DD-r2SCAN predicts that S replacing O (SO) in monoclinic hafnium oxide in P2$_1$/c (in its lowest form at each charge) (remark: not checked against measurements) has a relaxation volume (charge +2, Fermi level at the valence band top) of 5.7 Å³, a relaxation volume (charge +2, Fermi level at the conduction band bottom) of 8.2 Å³, a slope of the formation energy with tensile biaxial strain in the (001) plane (charge +2, Fermi level at the valence band top) of -205 meV/% and a slope of the formation energy with tensile strain under uniaxial stress along [100] (charge +2, Fermi level at the valence band top) of 2 meV/%.